{"compound": "As1 Ca1 Cs1", "space_group": "No. 129", "method": "r²SCAN+rVV10", "bulk modulus [GPa]": 24, "G-modulus [GPa]": 12, "elastic modulus (E) [GPa]": 31}
{"compound": "Al1 K4 Na1 O4", "space_group": "No. 23", "method": "r2SCAN", "magnetization M [Bohr magnetons per atom]": 0.00}
{"compound": "BaRh2B2", "space_group": "I4/mmm", "system": "rich: Ba", "method": "r2SCAN", "γ of the most easily formed face in its most favorable termination at the barium-rich extreme [J/m^2]": 0.39, "WF of the energetically favored termination of the easiest-to-form face at the Ba-rich end of the chemical potential range [eV]": 2.81}
{"compound": "La1 Pt3 Zn2", "space_group": "No. 191", "method": "r2SCAN", "formation energy from the elements [eV per atom]": -0.93}
{"compound": "(0001) 1T-germanium diiodide surface", "method": "DD-RSH-CAM, with the vacuum from r²SCAN+rVV10", "E_vac − E_VBM (DD-RSH-CAM, lowest-energy surface) [eV]": 5.98, "depth of the DD-RSH-CAM conduction band minimum below the vacuum level [eV]": 3.31}
{"compound": "Cl8 Cu2 Hg3", "space_group": "No. 166", "system": "hydrogen interstitial (H_i)", "method": "the study of a defect in HSE06 (on r²SCAN+rVV10's structures)", "donor level below the CBM (HSE06) [eV]": 0.24, "acceptor transition level of the defect above the valence band maximum (HSE06) [eV]": 1.61, "distance of the deepest charge transition level from the closer band edge, calculated with HSE06 [eV]": 0.24}
{"compound": "alpha-zirconium nitride chloride", "method": "vdW-DF3-opt2", "formation energy from the elements [eV per atom]": -2.00}
{"compound": "(201) Ba1 Ni1 O5 Y2 surface", "space_group": "No. 127", "system": "NSP calculation", "method": "r2SCAN", "E_surf [J/m^2]": 1.64}
{"compound": "(100) Ag2 Te4 Yb3 surface", "space_group": "No. 216", "method": "r²SCAN+rVV10", "E_surf [J/m^2]": 0.57}
{"compound": "YAgTe2", "space_group": "P-421m", "method": "r²SCAN+rVV10", "density [g/cm^3]": 6.40, "formation energy ΔE_cp relative to the most competing phases [meV per atom]": 2, "cohesive energy [eV per atom]": 4.21, "experimental value": "density = 6.45 g/cm³ (tetragonal, AgGdTe2 type, X-ray)"}
{"compound": "YOs2", "space_group": "Fd-3m", "method": "PBE", "density [g/cm^3]": 14.32, "formation energy ΔE_cp relative to the most competing phases [meV per atom]": 41, "cohesive energy [eV per atom]": 7.26, "electronic DOS g(E_F) [per eV per atom]": 1.17}
{"compound": "CsCl-type RhIn", "space_group": "Pm-3m", "system": "(211) surface", "method": "r2SCAN", "work function Φ [eV]": 4.37}